Calculated properties

According to HSE06, a germanium-on-indium substitution (Ge_In) (next to 2 In and 10 Sr) in In3Sr7O2 (P2/m, #10) (1 in every 6 substituted) has a ΔE_sub of 0.1 eV.
At the MGGAC level, Sn4Ge10SiC (P1, #1) (remark: doubtful: the gap is so narrow that the bands may be inverted) shows a hole effective mass (harmonic mean over directions) of 0.090 m_0.
According to PBEsol, a manganese-on-niobium substitution (Mn_Nb) (7-fold site) in Nb5Te4 (I4/m, #87) (1 in every 15 substituted) (remark: doubtful: it relaxed to a cell whose proportions differ from the given one's by over 8%) has a DOS within ~0.4 eV of E_F of 0.593 states/eV per atom, a spin polarisation near the Fermi level of -4.51 %, a net spin magnetic moment per cell of 3.717 μB and a highest spin magnetic moment among all atomic sites of 3.373 μB.
According to vdW-DF3-opt2, ordered Sc0.25In0.5Al0.25N (R3m, #160) has a theoretical minimum direct band gap of 1.619 eV.
According to TM, a sheet of Sc3CF3 (R-3) (1 layer) has a DOS within ~0.2 eV of E_F of 0.407 states/eV per atom.
At the HSE06 level, WNb2Ge2 (P4/mbm, #127) shows a DOS within ~0.4 eV of E_F of 0.468 states/eV per atom.
According to PET-OMat-S (machine-learned potential), HfTiGe4 (C2/m) has a mean atomic volume of 17 Å³ per atom.
At the r2SCAN+rVV10+SOC level, HfZr2C3 (P-3m1) shows a mean atomic volume of 13 Å³ per atom.
According to BEEF-vdW, Pt substituting for Co in CoNi3Cu4 (P-4m2) (1 in 4) (remark: doubtful: it includes the strain energy of another functional's geometry) has a ΔE_sub of -0.6 eV.
At the LDA level, a sulfur-on-oxygen substitution (S_O) in zircon-type VScO4 (1 in every 24 substituted) (remark: doubtful: it includes the strain energy of another functional's geometry) shows a ΔE_sub of 4.4 eV.
According to MACE-MPA-0 (machine-learned potential), Bi3Sr4Ba2O2 (I4/mmm, #139) (remark: without LO-TO splitting) has a highest-frequency Γ mode without LO–TO splitting of 301 cm⁻¹.
At the PET-OMat-S (machine-learned potential) level, Ru4VGe3 (I4/mmm, #139) shows a mean atomic volume of 14 Å³ per atom.
At the r2SCAN level, the (11-20) face of FrICl2 (R-3m, #166) (9.5 Å thick layer) shows an EA of 3.6 eV.
According to OFR2, a mercury-on-gallium substitution (Hg_Ga) (next to 8 Ir and 4 V) in Ga3Ir4V (C2/m, #12) (1 in every 12 substituted) has a DOS within ~0.4 eV of E_F of 0.450 states/eV per atom, a spin polarisation near the Fermi level of 5.25 %, a net spin magnetic moment per cell of 0.161 μB and a highest spin magnetic moment among all atomic sites of 0.052 μB.
According to r2SCAN+rVV10, the (11-20) face of BaGeOsO6 (P312, #149) (10.3 Å thick layer) has a theoretical band gap of 0.7 eV.
At the HSE06 level, the (110) surface of Ti3S (Cmcm) (9.4 Å film) (remark: doubtful: it includes the strain energy of another functional's geometry) shows a specific surface energy of 2.2 J/m².